First-principles data

Task: estimate the transition-state theory on r²SCAN+rVV10 (no better than guessing on published processes) result for the initial uptake of tricarbonyl(cycloheptatriene)molybdenum after the inhibitor aniline (100 Pa; a layer with a one-molecule gap in each cell wherever it stays) on Mo(110) (bare) against a-Si3N4 terminated by NH2 at 4.3 per nm² and NH at 4.3 per nm² (precursor at 10 Pa) (remark: this method missed its lab check on sticking probabilities; first steps on ideal surfaces, not a film's selectivity; one patch of a glass that a learned potential made; the slab has a lower form; this approach missed its lab check on selectivity; uptake on Mo(110) may be too high).
Answer: log10 of the uptake rate on Mo(110) over that on Si3N4 (150 °C) 13.5, log10 of the uptake rate on Mo(110) over that on Si3N4 (250 °C) 12.0 and log10 of the uptake rate on Mo(110) over that on Si3N4 (350 °C) 11.0